Simulation summary

Ba2RhAu (space group Amm2); r2SCAN; reflectance (450 nm): 49 %; reflectance (550 nm): 49 %; reflectance (633 nm): 49 %; reflectance (650 nm): 49 %
hexagonal Pd₂CuZn₃Ga₃ (space group No. 189); r2SCAN; reflectance (450 nm): 66 %; reflectance (550 nm): 65 %; reflectance (633 nm): 67 %; reflectance (650 nm): 67 %
monoclinic Sc₂Pd₃Ga₂ (space group No. 12); r2SCAN; reflectance (450 nm): 44 %; reflectance (550 nm): 47 %; reflectance (633 nm): 55 %; reflectance (650 nm): 57 %
tetragonal Y₂NiAl₇ (space group No. 109); r2SCAN; reflectance (450 nm): 56 %; reflectance (550 nm): 58 %; reflectance (633 nm): 61 %; reflectance (650 nm): 61 %
rhombohedral SrAgIn₂ (space group No. 166); r2SCAN; reflectance (450 nm): 41 %; reflectance (550 nm): 40 %; reflectance (633 nm): 47 %; reflectance (650 nm): 49 %
monoclinic Ba₂CuAu₆Sn (space group No. 12); r2SCAN; reflectance (450 nm): 48 %; reflectance (550 nm): 58 %; reflectance (633 nm): 58 %; reflectance (650 nm): 58 %
tetragonal SrPt₂Bi₂ (space group No. 129); r2SCAN+rVV10; reflectance (450 nm): 38 %; reflectance (550 nm): 55 %; reflectance (633 nm): 55 %; reflectance (650 nm): 54 %
tetragonal BaIr₂Ga₂B (space group No. 123); r2SCAN; reflectance (450 nm): 41 %; reflectance (550 nm): 45 %; reflectance (633 nm): 46 %; reflectance (650 nm): 46 %
tetragonal Y₂PtAu₃Ga₄ (space group No. 115); r2SCAN; reflectance (450 nm): 44 %; reflectance (550 nm): 56 %; reflectance (633 nm): 62 %; reflectance (650 nm): 62 %
Pd2Ge (space group Pnma); r2SCAN; reflectance (450 nm): 51 %; reflectance (550 nm): 57 %; reflectance (633 nm): 55 %; reflectance (650 nm): 55 %
orthorhombic CaPd₂Sn (space group No. 59); r2SCAN; reflectance (450 nm): 42 %; reflectance (550 nm): 53 %; reflectance (633 nm): 64 %; reflectance (650 nm): 65 %
hexagonal BaNi₂In₉ (space group No. 191); r2SCAN; reflectance (450 nm): 65 %; reflectance (550 nm): 69 %; reflectance (633 nm): 70 %; reflectance (650 nm): 70 %